Calculated properties

rev-vdW-DF2 gives trigonal GaAl₃N₃Sb [P3m1, #156] an energy of formation of -1.02 eV/atom.

PBEsol gives Ti₅Al₂C₃ MAX phase an energy of formation of -0.81 eV/atom.

PBEsol predicts that tetragonal Nb₃Pt₂ [I4/mmm, #139] has an energy of formation of -0.43 eV/atom.

r2SCAN predicts that orthorhombic Re₅Ag₃ [Cmm2, #35] has an energy of formation of 0.46 eV/atom.

rev-vdW-DF2 predicts that monoclinic As₂SeSBr₂ [Pm, #6] has an energy of formation of -0.43 eV/atom.

PET-MAD-S 1.6 (machine-learned potential) gives AuInF5 [P4/n] (remark: doubtful: it includes the strain energy of another functional's geometry) an energy of formation of -1.78 eV/atom.

PET-OMat-S (machine-learned potential) predicts that orthorhombic tungsten hemicarbide [Pnma, #62] has an energy of formation of -0.03 eV/atom. In the lab, W2C (phase not stated) shows a formation enthalpy of -6.3 kcal/mol (298 K, combustion calorimetry).

r2SCAN gives rhombohedral Sc₄AuAg₂In [R-3m, #166] an energy of formation of -0.53 eV/atom.

HSE06 predicts that RuRh2Al3 [P-3m1] has an energy of formation of -1.26 eV/atom.

r2SCAN gives Ga4Sb4P5As3 [Pmm2] an energy of formation of 0.02 eV/atom.

r2SCAN gives cubic La₃RuPb [Pm-3m, #221] an energy of formation of -0.56 eV/atom.

RPA@r²SCAN gives Ni2CuIn [P4/mmm] an energy of formation of -0.09 eV/atom.

r2SCAN gives Ca3PtCu [P21/m] an energy of formation of -0.52 eV/atom.

MACE-MPA-0 (machine-learned potential) predicts that cubic W₃Sn [Pm-3n, #223] has an energy of formation of 0.37 eV/atom.

rev-vdW-DF2 predicts that tetragonal YPt₃Ge [P4mm, #99] has an energy of formation of -0.87 eV/atom.

PBEsol gives orthorhombic NbMoTi₂O₈ [C222, #21] an energy of formation of -2.67 eV/atom.